Simulation summary

Q: What does r²SCAN shifted to the HSE06 gap give for GdYAg2Se4 (Cmm2)?
A: The refractive index at 589 nm (along a) is 3.10, the refractive index at 589 nm (along b) is 3.09 and the refractive index at 589 nm (along c) is 3.03.

Task: estimate the r²SCAN shifted to the HSE06 gap result for triclinic Ba3Bi2RuO9 (P-1, no. 2).
Answer: refractive index at 589 nm (at 7° from a) 2.85, refractive index at 589 nm (nearly perpendicular to the ab plane) 2.95 and refractive index at 589 nm (at 8° from b) 3.12

Q: What does r²SCAN+U shifted to the HSE06 gap give for monoclinic NaV2O4 (C2/c, no. 15)?
A: The refractive index at 589 nm (along b) is 1.88, the refractive index at 589 nm (at 29° from c) is 2.56 and the refractive index at 589 nm (at 14° from a) is 2.12.

Task: estimate the r²SCAN+rVV10 shifted to the HSE06 gap result for NaPaCl5 (C2/c).
Answer: refractive index at 589 nm (at 7° from c) 1.64, refractive index at 589 nm (along b) 1.69 and refractive index at 589 nm (nearly perpendicular to the bc plane) 1.70

Q: What does r²SCAN+rVV10 shifted to the HSE06 gap give for triclinic Li2Pu2Br7 (P-1, no. 2)?
A: The refractive index at 589 nm (at 31° from a) is 1.60, the refractive index at 589 nm (at 41° from b) is 1.72 and the refractive index at 589 nm (at 49° from b) is 1.76.

Task: estimate the r²SCAN shifted to the HSE06 gap result for tetragonal Ba3Hf2O7 (I4/mmm, no. 139).
Answer: refractive index at 589 nm (across c) 2.01 and refractive index at 589 nm (along c) 2.03

Q: What does r²SCAN shifted to the HSE06 gap + spin-orbit coupling give for Sr2PaScSb4 (P2/m)?
A: The refractive index at 589 nm (at 4° from a) is 3.19, the refractive index at 589 nm (along b) is 3.50 and the refractive index at 589 nm (nearly perpendicular to the ab plane) is 3.15.

Q: What does r²SCAN+rVV10 shifted to the HSE06 gap give for triclinic C11H15NO5 (P-1, no. 2)?
A: The refractive index at 589 nm (at 18° from b) is 1.54, the refractive index at 589 nm (at 30° from a) is 1.67 and the refractive index at 589 nm (at 29° from c) is 1.82.

Task: estimate the r²SCAN+U shifted to the HSE06 gap result for triclinic MnTi3Sb2(PO4)6 (P1, no. 1).
Answer: refractive index at 589 nm (nearly perpendicular to the ab plane) 1.72, refractive index at 589 nm (at 22° from a) 1.83 and refractive index at 589 nm (at 9° from b) 1.84

Q: What does r²SCAN+rVV10 shifted to the HSE06 gap give for Tl6SnBr8 (R-3)?
A: The refractive index at 589 nm (across c) is 2.40 and the refractive index at 589 nm (along c) is 2.41.

Q: What does r²SCAN shifted to the HSE06 gap give for triclinic Ag3Mn(IO3)6 (P-1, no. 2)?
A: The refractive index at 589 nm (at 7° from b) is 2.11, the refractive index at 589 nm (at 35° from a) is 2.22 and the refractive index at 589 nm (at 29° from c) is 2.33.

Q: What does r²SCAN+rVV10 shifted to the HSE06 gap give for rhombohedral NaOsCl6 (R-3, no. 148)?
A: The refractive index at 589 nm (across c) is 2.69 and the refractive index at 589 nm (along c) is 2.70.

Task: estimate the r²SCAN shifted to the HSE06 gap + spin-orbit coupling result for monoclinic Rb2Pb3Br8 (C2/m, no. 12).
Answer: refractive index at 589 nm (at 7° from a) 2.03, refractive index at 589 nm (nearly perpendicular to the ab plane) 2.05 and refractive index at 589 nm (along b) 2.06

Task: estimate the r²SCAN shifted to the HSE06 gap result for monoclinic EuI3O9 (P21/c, no. 14).
Answer: refractive index at 589 nm (along b) 2.03, refractive index at 589 nm (at 3° from c) 2.04 and refractive index at 589 nm (nearly perpendicular to the bc plane) 2.19

Task: estimate the r²SCAN shifted to the HSE06 gap result for hexagonal Dy(OH)3.
Answer: refractive index at 589 nm (across c) 1.75 and refractive index at 589 nm (along c) 1.77

Q: What does r²SCAN+U shifted to the HSE06 gap give for triclinic AgCr2O6 (P-1, no. 2)?
A: The refractive index at 589 nm (at 18° from a) is 2.46, the refractive index at 589 nm (at 25° from b) is 2.77 and the refractive index at 589 nm (at 36° from c) is 3.13.

Task: estimate the r²SCAN+U shifted to the HSE06 gap result for triclinic CdFe3(CO3)4 (P1, no. 1).
Answer: refractive index at 589 nm (at 64° from b) 1.66, refractive index at 589 nm (at 28° from c) 1.89 and refractive index at 589 nm (at 30° from a) 1.89

Q: What does r²SCAN+rVV10 shifted to the HSE06 gap give for hexagonal NdGdH2Cl4 (P-6m2, no. 187)?
A: The refractive index at 589 nm (across c) is 1.99 and the refractive index at 589 nm (along c) is 1.85.

Task: estimate the r²SCAN shifted to the HSE06 gap result for orthorhombic RbPO2F2 (Pnma, no. 62).
Answer: refractive index at 589 nm (along a) 1.44, refractive index at 589 nm (along b) 1.49 and refractive index at 589 nm (along c) 1.45

Q: What does r²SCAN+rVV10 shifted to the HSE06 gap give for K2MgThTe4 (P2/m)?
A: The refractive index at 589 nm (perpendicular to the ab plane) is 2.61, the refractive index at 589 nm (along a) is 2.94 and the refractive index at 589 nm (along b) is 2.95.

Task: estimate the r²SCAN+U+rVV10 shifted to the HSE06 gap result for monoclinic Fe2PdI8 (C2/m, no. 12).
Answer: refractive index at 589 nm (at 22° from c) 3.08, refractive index at 589 nm (along b) 3.12 and refractive index at 589 nm (at 27° from a) 3.68

Q: What does r²SCAN+rVV10 shifted to the HSE06 gap give for orthorhombic CsKPdS2 (Imm2, no. 44)?
A: The refractive index at 589 nm (along a) is 2.87, the refractive index at 589 nm (along b) is 2.42 and the refractive index at 589 nm (along c) is 2.06.

Q: What does r²SCAN shifted to the HSE06 gap give for FrAm(SO4)2 (P-1)?
A: The refractive index at 589 nm (at 25° from b) is 1.57, the refractive index at 589 nm (at 53° from a) is 1.58 and the refractive index at 589 nm (at 20° from c) is 1.58.

Task: estimate the r²SCAN shifted to the HSE06 gap result for tetragonal LiThNS (P4/nmm, no. 129).
Answer: refractive index at 589 nm (across c) 2.60 and refractive index at 589 nm (along c) 2.53